formula; space group; system; theory; remark; result
SiC (silicon carbide); F-43m; As on Si's site at the Si core of the 90° Shockley partial, Burgers vector 1/6⟨112⟩, line along ⟨110⟩, glide plane (111), core structure: glide set, with the double-period reconstruction, one defect per 12.3 Å of line; dielectric-dependent r2SCAN hybrid on r2SCAN geometries; the same calculation in r2SCAN missed its lab check in Si; segregation energy to the dislocation for charge state +1, sign chosen so that positive means attraction 0.91 eV
HfSiO4 (hafnium orthosilicate); I41/amd; Al_{Si}-H_{i} complex, charge +1, spin 1/2, about C1 symmetry, nucleus: Si with 4 O at 1.62 to 1.63 Å, 3.43 Å from the atom with the most spin; HSE; the isotropic part lacks core polarization; "isotropic hyperfine interaction with the ²⁹Si nucleus 2.23 MHz; anisotropic HF interaction constant b for ²⁹Si (defined by A∥ = a + 2b) -0.36 MHz"
GaAs (gallium(III) arsenide); -; As_{Ga}-O_{As} complex, charge 0, spin 1/2, about C3v symmetry, nucleus: As with 4 Ga at 2.45 to 2.51 Å, 4.54 Å from the atom with the most spin, mean of 6 alike; r2SCAN on HSE06 geometries; "this charge is never the stable one; the cell is far too small for this state"; "⁷⁵As nuclear quadrupole coupling constant -28.1 MHz; spin density integrated over the atom's Voronoi cell 0.014 electrons"
ZnSe (zinc(II) selenide); -; N_{Se}-Vac_{Se} complex, global-minimum configuration found for each charge state; HSE; not checked against measurements; "ΔE_form at ε_vol = -1.5% (hydrostatic), q = +1, E_F at VBM -59 meV; ΔE_form at ε_vol = +1.5% (hydrostatic), q = +1, E_F at VBM 49 meV; formation energy shift for q = +1 at E_F = E_V under -2% in-plane biaxial strain on (001), energetically preferred orientation -55 meV; formation energy shift for q = +1 at E_F = E_V under +2% in-plane biaxial strain on (001), energetically preferred orientation 88 meV; ΔE_form (-1% strain, uniaxial stress ∥ [110], q = +1, E_F at VBM, most stable orientation) 19 meV; ΔE_form (+1% strain, uniaxial stress ∥ [110], q = +1, E_F at VBM, most stable orientation) 10 meV"
ordered Hf0.5Zr0.5O2; P-1; Co_{i}, atomically ordered alloy; r²SCAN; this charge state isn't settled; nearest-neighbor Co-O distance (charge state +1) 2.00 Å
Ta_Cu substitutional defect at the Σ5 (310)[001] symmetric tilt GB in CuAl2 (θ); -; lowest-energy site, one solute atom per 0.91 nm²; r²SCAN; a lower, rearranged form isn't counted; "shortest Ta-Cu distance from the solute 2.59 Å; shortest Ta-Al distance from the solute 2.67 Å; Voronoi cell volume of the Ta solute 16.1 Å³"
a-La2O3; -; reaction La-O + H2 → La-H + H-O of one molecule with one La-O bond, one typical bond, r = 2.41 Å, θ(La–O–La) = 104°/122° to it, nearest neighbors of attacked La: 7 O, of leaving O: 3 La; transition-state theory on r2SCAN+rVV10; "not checked against measurements; a learned potential made the glass; other bonds change too; the search is unsure in glasses with a metal; the attacked bond doesn't fully break; the product is barely a minimum; no tunnelling or back reaction"; "log₁₀ of the elementary-step rate constant in s⁻¹ once the molecule has reached the bond, at 400 °C 10.1; log₁₀ of the elementary-step rate constant in s⁻¹ once the molecule has reached the bond, at 900 °C 11.2"
Si-Si bond cleavage in SiF3-Si(OH)3 (a cluster model of silicon) by HF in aqueous solution; -; microsolvated by 3 extra waters, 1 mol/L etchant, associative route; r2SCAN-D4/SMD//B3LYP-D4; "this method missed its lab check; the change with temperature is unreliable"; log10 of the per-bond transition state theory rate in s⁻¹ at 80 °C in 1 M etchant -2.4
reaction AlH(EtCp)* → AlH* + (EtCp)* on Al/Ru-terminated RuAl(110); -; -; RPBE//rev-vdW-DF2; "this method puts whole depositions too far uphill; an adsorbate's ring lies on the surface, and has nearly left its metal"; ΔE_rxn (species adsorbed separately) -0.11 eV
homogeneous gas-phase protolytic reaction between SnCl2 and PH3 producing Sn(PH2)Cl and HCl; -; -; ωB97X-D3(BJ); -; "ΔS of reaction at 1 bar and 298 K 6.3 J/(mol K); change in zero-point energy on reaction -3.1 kJ/mol"
Pd at the coincidence interface between Ru(0001) and bcc Ta(110); -; 1 solute per 0.76 nm², 6:5 surface unit cell match, twist angle 19.5°, Ta strain 0.2% and -1.8%; GGA-PBEsol; "the same calculation in r2SCAN missed its lab check; an idealized interface, with no sites tried inside the Ta; the conductor would break within itself first"; change in Griffith work of interfacial separation per solute atom (Rice-Wang, negative if embrittling), solute on the ruthenium fracture surface -0.37 eV
Ti-site Cu at the Σ5 (210)[001] symmetric tilt grain boundary of cubic rock-salt TiN; -; one impurity atom per 0.80 nm²; GGA-PBEsol; not checked against measurements; solute-induced change in the work of separation per solute atom in the Rice-Wang model, solute staying where cleavage leaves it (negative = embrittling) -0.41 eV